DFT results

In₃Te₄ (Fd-3m), neutral Te-on-In antisite defect (6-fold site), 28-atom cell by r²SCAN+D3(BJ)-ATM → electronic DOS in a window of about ±0.4 eV centered on the Fermi energy 0.410 states/eV per atom
YIn₃N₄ (Pmmm), Pb on the In site (site 1 of 2), 16.7% Pb by PBE (remark: doubtful: the average over energy may be far from the value at the Fermi level itself, and can even change the other way) → electronic DOS in a window of about ±0.4 eV centered on the Fermi energy 0.176 states/eV per atom
face-centered cubic Ag by PBE (remark: doubtful: the k-mesh, or the interpolation on it, may be too coarse) → electronic DOS in a window of about ±0.4 eV centered on the Fermi energy 0.302 states/eV per atom
Ti₄Si₃Ge (Pmmm) by PBEsol → electronic DOS in a window of about ±0.4 eV centered on the Fermi energy 0.621 states/eV per atom
CaCdSn (P31m) by LDA → electronic DOS in a window of about ±0.4 eV centered on the Fermi energy 0.160 states/eV per atom
Ti₄Mo₂AlSn (R-3m) by WC → electronic DOS in a window of about ±0.4 eV centered on the Fermi energy 0.633 states/eV per atom
WMo₇N₈ (P-6m2), Bi on the Mo site (site 4 of 4), 4.76% Bi by PBE → electronic DOS in a window of about ±0.4 eV centered on the Fermi energy 0.410 states/eV per atom
Ag3Cu3Sn2 (Pm), Au substituting for Ag (site 3 of 3), 1 in 12 by PBE+D3 → electronic DOS in a window of about ±0.4 eV centered on the Fermi energy 0.242 states/eV per atom
NbSSe (Pm), Bi on the Nb site (next to 2 S and 4 Se), 8.33% Bi by r2SCAN → electronic DOS in a window of about ±0.4 eV centered on the Fermi energy 0.473 states/eV per atom
AlB2-type YB₂, neutral H in an interstitial position, 24-atom cell by PBEsol → electronic DOS in a window of about ±0.4 eV centered on the Fermi energy 0.305 states/eV per atom
MoSi₂C₃ (P3m1), neutral Si monovacancy (site 2 of 2), 24-atom cell by PBEsol → electronic DOS in a window of about ±0.4 eV centered on the Fermi energy 0.312 states/eV per atom
Ru₃Rh (Imm2) by LAK → electronic DOS in a window of about ±0.4 eV centered on the Fermi energy 0.938 states/eV per atom
Ba₂CoWO₆ (Fm-3m), neutral O monovacancy, 30-atom cell by PBEsol (remark: doubtful) → electronic DOS in a window of about ±0.4 eV centered on the Fermi energy 0.279 states/eV per atom, spin polarisation in the vicinity of the Fermi level -96.98 %
hexagonal NiSe (P6₃/mmc), neutral Se monovacancy, 32-atom cell by LDA → electronic DOS in a window of about ±0.4 eV centered on the Fermi energy 0.751 states/eV per atom
Cr2WMoN4 (P3m1), Ti substituting for Mo, 1 in 4 by TPSS → electronic DOS in a window of about ±0.4 eV centered on the Fermi energy 0.570 states/eV per atom
Zr4CN3 (P2/m) by r2SCAN → electronic DOS in a window of about ±0.4 eV centered on the Fermi energy 0.265 states/eV per atom
Hf₃CN₂ (I4/mmm), neutral N-on-C antisite defect, 30-atom cell by r2SCAN → electronic DOS in a window of about ±0.4 eV centered on the Fermi energy 0.229 states/eV per atom
ZrTiGe₂Si₂ (F222), neutral Zr-on-Ge antisite defect, 36-atom cell by r²SCAN+SOC → electronic DOS in a window of about ±0.4 eV centered on the Fermi energy 0.396 states/eV per atom
KSnO₃ (P4mm) by PBE+D3 (remark: doubtful) → electronic DOS in a window of about ±0.4 eV centered on the Fermi energy 0.758 states/eV per atom
GeSi₂C₂Sn (P3m1), neutral native Sn interstitial, 24-atom cell by PBE (remark: doubtful) → electronic DOS in a window of about ±0.4 eV centered on the Fermi energy 0.169 states/eV per atom
rock-salt LaSb (Fm-3m) by PBE → electronic DOS in a window of about ±0.4 eV centered on the Fermi energy 0.171 states/eV per atom
hcp Zr by PBE → electronic DOS in a window of about ±0.4 eV centered on the Fermi energy 1.123 states/eV per atom, polarization-averaged intraband plasma energy 3.954 eV, intraband plasma energy for polarisation parallel to the basal plane 3.810 eV, ħω_p,c 4.227 eV, direction-averaged resistivity scaling figure of merit (ρ_0λ) 13.68 10⁻¹⁶ Ω m², bulk resistivity × MFP, basal plane 16.00 10⁻¹⁶ Ω m²
Mo₃ReS₈ (Pmm2) by LDA → electronic DOS in a window of about ±0.4 eV centered on the Fermi energy 0.280 states/eV per atom
Li₅Bi (R32), neutral Bi monovacancy, 24-atom cell by PBE → electronic DOS in a window of about ±0.4 eV centered on the Fermi energy 0.423 states/eV per atom